crystal; system; functional; remark; Al 2p3/2 XPS binding energy referred to the vacuum level of the surface before adsorption and calibrated to a single measured peak [eV]
pristine α-Al2O3(0001); "surface Al atom (bonded to 3 O, and to N of the adsorbate; 0.3 Å above the adsorbate-free surface's top heavy atom; one of 3 alike) beside intact adsorbed Hf(NEtMe)4, surface coverage 0.73 nm⁻²"; PBEsol ΔSCF on r²SCAN+rVV10 geometries; "its lab check passed, but had no case like this; its calibration, in a metal, may not carry over"; 77.88